Computed values

crystal & symmetry & system & method & remark & formation energy [eV] \\
\hline
montroydite (mercury monoxide) & - & neutral missing O atom, supercell size: 32 atoms, chemical potential limit: Hg-rich & LDA & doubtful: it includes the strain energy of another functional's geometry & 1.30 \\
Si₅C₃ & P1 & neutral missing Si atom (next to 4 C), supercell size: 32 atoms, chemical potential limit: C-rich & SCAN & doubtful: it includes the strain energy of another functional's geometry & 4.43 \\
WGeSi & I4mm & neutral Ge-on-Si antisite defect, 27 atoms per supercell, pure elements as reference & PET-OMat-S (machine-learned potential) & - & 0.56 \\
anti-CdI2-type ditantalum carbide & - & neutral missing C atom, in-plane strain: -1.5% biaxial, plane: (0001), cell size: 27 atoms, μ_C at the C-rich limit & PET-OMAD-S (machine-learned potential) & - & 2.42 \\
GaInO₃ & R3c & neutral In-on-Ga antisite defect, 40 atoms per supercell, pure elements as reference & PET-OMat-S+D3(BJ) (machine-learned potential) & - & 0.86 \\
SrCu2O3 & Cmmm & neutral Li interstitial, 36-atom cell, from the pure elements & r2SCAN & - & -1.31 \\
ordered Ta₀.₇₅Nb₀.₂₅C & I4/mmm & neutral missing Ta atom (site 2 of 2), 32 atoms per supercell, pure elements as reference & PBEsol & doubtful & 4.82 \\
Hf₃SSe₅ & P3m1 & neutral S-on-Se antisite defect (site 3 of 5), 36 atoms per supercell, pure elements as reference & LDA & doubtful: it includes the strain energy of another functional's geometry & -0.53 \\